First-principles data

Within r2SCAN meta-GGA, Cu solute at the fcc Al Σ5 (001) twist grain boundary (one solute atom per 0.80 nm²) (remark: not checked against measurements) is found to have an E_seg^FS (substitutional site in bulk Al → as-cleaved surface site, negative = bound) of 0.06 eV.